{"formula": "CrMg₂H₆", "sg": "Fm3̄m, no. 225", "xc": "DFT (r2SCAN)", "g(EF) [per eV per atom]": 0.18}
{"formula": "TaRb₂SBr₅", "sg": "I4mm, no. 107", "xc": "r2SCAN+rVV10", "density of states effective mass for electrons [m_0]": 3.1, "effective DOS Nc (T = 300 K) [cm⁻³]": 1.4e+20, "energy separation to the next conduction band [eV]": 0.67, "effective mass of a hole (m*h) [m_0]": 1.5, "mh* (DOS) [m_0]": 4.1, "effective DOS Nv (T = 300 K) [cm⁻³]": 2.1e+20}